First-principles data

With PBE+U, we obtain for TlCuNiO$_2$ (Pnma) a total magnetic moment per atom of 0.40 μB per atom.